Simulation summary

crystal  system  method  remark  harmonic wavenumber (intensity-weighted mean) [cm-1]
α-cristobalite SiO2(101) surface with 4.9 single silanol groups per nm²  band of the Si-O stretch of OH bonded to Si (mixed with the motion of the slab's own bonds; 3 modes per cell) at the reacting site after the step O-HfCl3* + O → O-HfOCl2* + Cl (earlier: HfCl4 binds at O-H and loses Cl as HCl), in-plane cell area of 1.6 nm²  PBEsol  such values missed their lab check in r2SCAN+rVV10; the product may have lower forms  973